According to PBEsol, a (010)-oriented Ru₃TiP₂ surface (Pmc2₁) (6.8 Å thick film) has a specific surface energy of 2.53 J/m2. According to PET-OMAD-S (machine-learned potential), a (100)-oriented AlRu₄Ti₃ surface (I4/mmm) (8.6 Å thick film) has a specific surface energy of 2.67 J/m2. According to BLYP, a (001)-oriented NaHF₂ surface (Pnnm) (6.9 Å thick film) (remark: doubtful: it includes the strain energy of another functional's geometry) has a specific surface energy of 0.24 J/m2. According to r²SCAN, the (100) surface of CaMgGa2Al (I-4m2) (4.2 Å film) has a specific surface energy of 0.95 J/m2. At the PBEsol level, a (101̄0)-oriented In₃CoSc₃Ge₂ surface (P6̄2m) (12.1 Å thick film) shows a specific surface energy of 1.11 J/m2. According to HSE06, the (010) surface of La3NPBi (P21/m) (8.6 Å film) (remark: doubtful: it includes the strain energy of another functional's geometry) has a specific surface energy of 0.91 J/m2. At the r2SCAN+SOC level, a (101)-oriented CuZr₄As surface (P4/mcc) (6.2 Å thick film) (remark: doubtful: it includes the strain energy of another functional's geometry) shows a specific surface energy of 1.74 J/m2. At the PBEsol level, a (112̄0)-oriented OsBaF₆ surface (R3̄) (3.7 Å thick film) shows a specific surface energy of 0.21 J/m2.